Simulation summary

ordered In0.5Ga0.5Se (P3m1, trigonal), freestanding sheet, 2 layers
functional: rev-vdW-DF2
m_h* (harmonic average over directions): 2.334 m_0

ordered Ga0.2Al0.8P0.4Sb0.1As0.5 (C2, monoclinic)
functional: DFT-PBEsol
m_h* (harmonic average over directions): 0.249 m_0
GaAl4P2As3–GaAl4P2Sb3 mixing energy (Imm2 endmembers as reference): 7.900 meV atom⁻¹

ordered Cs0.5K0.5AcCl4 (Imma, orthorhombic)
functional: DFT-r2SCAN
remark: doubtful
m_h* (harmonic average over directions): 5.512 m_0

Ge2SnCl4F4 (C2/m, monoclinic)
functional: vdW-DF-cx
m_h* (harmonic average over directions): 0.780 m_0
Ge2SnF8–Ge2SnCl8 mixing energy (C2/m endmembers as reference): 16.61 meV atom⁻¹

Sr2SeBr2 (R-3m)
functional: r²SCAN+D3(BJ)
m_h* (harmonic average over directions): 0.982 m_0

ordered Na2AlScTe2.5Se1.5 (Cm, monoclinic)
functional: DFT-PBEsol
remark: doubtful: the gap is so narrow that the bands may be inverted
m_h* (harmonic average over directions): 0.302 m_0

MgCu2SiS4 (I-42m)
functional: DFT-PBEsol
m_h* (harmonic average over directions): 0.615 m_0
G_VRH: 30.14 GPa
Young's modulus (Voigt–Reuss–Hill average): 80.77 GPa
elastic tensor component C11: 113.7 GPa
elastic tensor component C12: 76.90 GPa

Mg2GaBiN4 (Pmc2_1, orthorhombic)
functional: DFT-r2SCAN
remark: doubtful
m_h* (harmonic average over directions): 1.805 m_0

ordered Mg0.75Zn0.125Hg0.125Se0.75Te0.25 (Cm, monoclinic)
functional: optB86b-vdW+U
m_h* (harmonic average over directions): 0.326 m_0

Ba2HfS2Se2 (I4/mmm, tetragonal)
functional: DFT-HSE06
remark: doubtful
m_h* (harmonic average over directions): 0.607 m_0

ordered Mg0.4Cd0.6Se0.4Te0.6 (Imm2, orthorhombic)
functional: DFT-PBEsol
m_h* (harmonic average over directions): 0.272 m_0
G_VRH: 13.52 GPa
Young's modulus (Voigt–Reuss–Hill average): 36.70 GPa
polycrystalline Poisson's ratio ν (Hill average): 0.357
aggregate compressional wave velocity V_P: 3.511 km/s

KGeTe3 (P-1, triclinic)
functional: N12
m_h* (harmonic average over directions): 0.738 m_0

Ga2BN2As (Imm2, orthorhombic)
functional: DFT-PBEsol
remark: doubtful
m_h* (harmonic average over directions): 0.234 m_0

Ga2Te5 (C2/m, monoclinic)
functional: rVV10
m_h* (harmonic average over directions): 0.259 m_0
G_VRH: 13.14 GPa
Young's modulus (Voigt–Reuss–Hill average): 33.06 GPa
polycrystalline Poisson's ratio ν (Hill average): 0.258

Ga2InP2As (Pmm2, orthorhombic)
functional: DFT-PBEsol
m_h* (harmonic average over directions): 0.130 m_0

ordered Cd0.25Zn0.75Se0.5Te0.5 (Cm, monoclinic)
functional: r²SCAN+D3(BJ)
m_h* (harmonic average over directions): 0.285 m_0